Simulation summary

DFT-r2SCAN predicts that LaMgSn (Pnma) has a worst-axis resistivity scaling figure of merit ρ0 × λ of 49.7 ×10⁻¹⁶ Ω m² and a spin polarization of the current of 25 %.
r2SCAN+rVV10 predicts that Rb2BaInSb2 (Pmc21) has a worst-axis resistivity scaling figure of merit ρ0 × λ of 692 ×10⁻¹⁶ Ω m².